DFT results

| Compound | Space group | Case | Theory | Remark | Result |
|---|---|---|---|---|---|
| cubic perovskite strontium ferrate(IV) | Pm-3m, no. 221 | Ge<sub>Fe</sub>, x_Ge = 25% | r2SCAN | doubtful | degree of spin polarisation around E<sub>F</sub> 63.85 % |
| MnAu8Cu2 | - | (110) film, about 8 Å thick (on the ordered crystal's own axes), with Ag for the outermost Au | HSE06 | doubtful | degree of spin polarisation around E<sub>F</sub> 3.66 % |
| CuGeSr | P-6m2, no. 187 | Fe<sub>Cu</sub>, 1 out of 8 | PBEsol | - | degree of spin polarisation around E<sub>F</sub> -2.71 %; net spin magnetic moment per cell 2.371 μB; highest spin magnetic moment among all atomic sites 2.225 μB |
| CrCu<sub>2</sub>S<sub>8</sub>Ti<sub>3</sub> | R-3m, no. 166 | - | r2SCAN+rVV10 | not the ground state; doubtful | degree of spin polarisation around E<sub>F</sub> -19.69 % |